Computed values

KNaCoO3 (space group #9); r2SCAN+rVV10; calculated Eg (direct) 1.29 eV
LiFe2OsO6 (space group #146); DFT-HSE06; calculated Eg (direct) 2.78 eV; density 6.53 g cm⁻³; E_hull (compound itself excluded from the hull) 28 meV atom⁻¹
PbHgF3 (space group #139); DFT-HSE06; calculated Eg (direct) 3.95 eV; density 8.68 g cm⁻³; E_hull (compound itself excluded from the hull) 64 meV atom⁻¹
Sr2BiH (space group #129); DFT-HSE06; calculated Eg (direct) 1.71 eV
Rb3LaF6 (space group #146); DFT-r2SCAN; calculated Eg (direct) 6.74 eV
K2LiScSb2 (space group #115); PBE0; calculated Eg (direct) 2.88 eV; density 3.26 g cm⁻³
CsAg2TaS4 (space group I-42m); DFT-HSE06; calculated Eg (direct) 1.75 eV
BaCuSc(CN2)3 (space group #173); r2SCANh; calculated Eg (direct) 3.10 eV; density 3.58 g cm⁻³; E_hull (compound itself excluded from the hull) 75 meV atom⁻¹
Li3SbS3 (space group R3c); DFT-HSE06; calculated Eg (direct) 3.38 eV
IrPSe (space group #198); DFT-HSE06; calculated Eg (direct) 2.69 eV
FeGe2AsO8 (space group #65); r2SCAN+U; calculated Eg (direct) 2.05 eV
Cs4Pb9 (space group I4mm); DFT-HSE06; calculated Eg (direct) 1.51 eV